Calculated properties

- Al4CoNiRu2 [No. 71]: PBEsol cell volume per atom 12 Å^3/atom
- K2NiH4 [I4/mmm]: PBEsol arithmetic mean of the Voigt and Reuss shear moduli 8.59 GPa, E_VRH 22.04 GPa, elastic stiffness constant C11 26.94 GPa, elastic stiffness constant C12 10.55 GPa, elastic stiffness constant C13 10.75 GPa
- CSi3Sn4 [No. 38], ε_biax = -1% in the (001) plane: r2SCAN lattice parameter a 4.030 angstrom, unit-cell parameter b 8.146 angstrom, lattice constant c 11.71 angstrom, calculated density 4.936 g/cc, nearest-neighbor distance averaged over all atoms 2.315 angstrom, min. C–1NN distance 2.243 angstrom
- AgAuIn4Yb2 [No. 38], under uniaxial strain of +3% in the [010] direction: HSE06 theoretical band gap 0.0 eV
- LaOSi [No. 166]: r2SCAN harmonic mean of the directional hole effective masses 1.303 m_e, median of the energy distribution of optical transitions 3.466 eV
- C5Nb2Ta2 [No. 8], ε_biax = -1.2% in the (001) plane: PET-OMat-S (machine-learned potential) E_strained − E_unstrained 6.354 meV atom⁻¹, mean in-plane stress (negative in compression) -6.988 GPa
- As2La2MnS2Zn [No. 115], +1% equibiaxial strain in (100), other strain components zero: PBEsol nearest-neighbor distance averaged over all atoms 2.663 angstrom, min. La–1NN distance 2.748 angstrom, maximum first-shell bond length around lanthanum 2.750 angstrom
- AuTi4Zn3 [No. 123]: r2SCAN cell volume per atom 16 Å^3/atom
- Ca3PdPt2Sr [No. 160], R3m-type order, 25% pairs of dissimilar atoms: OFR2 (remark: doubtful: it includes the strain energy of another functional's geometry) heat of formation -0.7 eV atom⁻¹
- ordered Cd0.4Hg0.2Zn0.4Se [No. 160]: r2SCAN heat of formation -0.7 eV atom⁻¹
- InSb [No. 63], pressure: 4 GPa: r²SCAN+D4 electronic DOS in a window of about ±0.4 eV centered on the Fermi energy 0.318 states/eV per atom
- BaCa2Hg4 [No. 71]: SevenNet-l3i5 (machine-learned potential) (remark: without LO-TO splitting) highest optical phonon frequency at Γ 140 cm^-1